{"compound": "Pm3Ag2", "space_group": "P4/mmm", "system": "(111) surface", "method": "r2SCAN", "work function [eV]": 2.97}
{"compound": "AuCu₂Ti", "space_group": "Pmmn, No. 59", "system": "(010) facet", "method": "r2SCAN", "work function [eV]": 4.59}
{"compound": "CoLaSi₂", "space_group": "Cmcm, No. 63", "system": "(131) facet", "method": "r2SCAN", "work function [eV]": 3.46}
{"compound": "Pd₂V", "space_group": "Immm, No. 71", "system": "(051) facet", "method": "r2SCAN", "work function [eV]": 4.50}
{"compound": "Pt₃Th", "space_group": "Pm3̄m, No. 221", "system": "(110) facet", "method": "r2SCAN", "work function [eV]": 4.20}
{"compound": "MgCdAs8", "space_group": "P-1", "system": "(111) surface", "method": "r²SCAN+rVV10", "work function [eV]": 5.10}
{"compound": "V3Cr2GaSn2", "space_group": "I4/m", "system": "(100) surface", "method": "r2SCAN", "work function [eV]": 4.10}
{"compound": "chromium(II) sulfide", "space_group": "P6₃/mmc, No. 194", "system": "(011) facet", "method": "r2SCAN", "work function [eV]": 4.28}
{"compound": "D019 Co₃W", "system": "(101̄0) facet", "method": "r2SCAN", "work function [eV]": 4.73}
{"compound": "NaBaTaReO6", "space_group": "F-43m", "system": "(110) surface", "method": "PBEsol", "work function [eV]": 4.24}
{"compound": "V4BeC4", "space_group": "I4/m", "system": "(001) surface", "method": "PBEsol", "work function [eV]": 4.34}
{"compound": "Al₂GaNi₄", "space_group": "I4/mmm, No. 139", "system": "(107) facet, spin-paired calculation", "method": "r2SCAN", "work function [eV]": 4.86}
{"compound": "Sm₄AsS₃", "space_group": "C2/m, No. 12", "system": "(311̄) facet", "method": "r2SCAN", "work function [eV]": 2.46}
{"compound": "CoMnSi₂", "space_group": "P2₁, No. 4", "system": "(201) facet", "method": "r2SCAN", "work function [eV]": 4.42}
{"compound": "gamma-MoC", "space_group": "P-6m2", "system": "(11-20) surface", "method": "r2SCAN", "work function [eV]": 4.22, "measured": "MoC (phase not stated): work function 3.8 eV"}
{"compound": "Mn₂ZrYC₂", "space_group": "P4̄m2, No. 115", "system": "(113) facet", "method": "r²SCAN+rVV10", "work function [eV]": 3.11}
{"compound": "FeHf₄C₃", "space_group": "P6₃/mmc, No. 194", "system": "(101̄0) facet", "method": "r2SCAN", "work function [eV]": 3.48}
{"compound": "Fe₄NaN₄", "space_group": "P3̄m1, No. 164", "system": "(101̄1) facet", "method": "r2SCAN", "work function [eV]": 4.18}
{"compound": "TcAs₄", "space_group": "P1̄, No. 2", "system": "(001) facet", "method": "r2SCAN", "work function [eV]": 5.07}
{"compound": "VGaSc₂N₂", "space_group": "P6₃/mmc, No. 194", "system": "(101̄2) facet", "method": "r2SCAN", "work function [eV]": 3.42}
{"compound": "Ni3Ge2", "space_group": "R-3m", "system": "(01-12) surface, no spin", "method": "r2SCAN", "work function [eV]": 4.84}
{"compound": "full-Heusler Fe2NbAl", "space_group": "Fm-3m", "system": "(110) surface, no spin", "method": "r2SCAN", "work function [eV]": 4.50}
{"compound": "NaCr4N4", "space_group": "I4/m", "system": "(110) surface", "method": "r2SCAN", "work function [eV]": 2.33}
{"compound": "HfCo3", "space_group": "R-3m", "system": "(11-26) surface", "method": "r2SCAN", "work function [eV]": 4.29}
{"compound": "HfMn3Rh4", "space_group": "Im-3m", "system": "(211) surface", "method": "r2SCAN", "work function [eV]": 4.17}
{"compound": "Sn₂Os₄TaLu", "space_group": "P4/mmm, No. 123", "system": "(103) facet", "method": "r2SCAN", "work function [eV]": 4.19}
{"compound": "calcium nickel nitride", "space_group": "P4₂/mmc, No. 131", "system": "(001) facet, spin-paired calculation", "method": "PBEsol", "work function [eV]": 1.97}
{"compound": "Cr₂VC", "space_group": "Cmcm, No. 63", "system": "(130) facet, spin-paired calculation", "method": "r2SCAN", "work function [eV]": 4.67}
{"compound": "CoW₂ScB₃", "space_group": "Cmcm, No. 63", "system": "(010) facet", "method": "r2SCAN", "work function [eV]": 3.56}
{"compound": "Os₃PaB", "space_group": "P6̄m2, No. 187", "system": "(112̄2) facet", "method": "r2SCAN", "work function [eV]": 4.25}
{"compound": "Ga₇CuRu₂Fe₂", "space_group": "C2, No. 5", "system": "(101̄) facet", "method": "r2SCAN", "work function [eV]": 4.63}
{"compound": "Sc2BiTe", "space_group": "P63/mmc", "system": "(10-12) surface", "method": "r2SCAN", "work function [eV]": 3.03}